Q: What does r2SCAN give for a dilute Ga solute in Hf5CN4 [R-3m]?
A: The heat of solution of Ga on Hf's site is 2.07 eV, the heat of solution of Ga on Hf's site at saturation is 2.07 eV and the change of volume by one atom of Ga on Hf's site is -2.2 Å³.